According to r2SCAN+rVV10, a surface Y atom (bonded to 5 O and F; 1.2 Å below the surface's top heavy atom; one of 7 alike) of fluorinated bixbyite-type Y2O3(111) with 3.1 F atoms/nm² in bridge sites has a shortest Y-O bond distance of 2.21 angstrom, a max. Y-O bond distance of 2.34 angstrom and a r(Y-F) of 2.39 angstrom.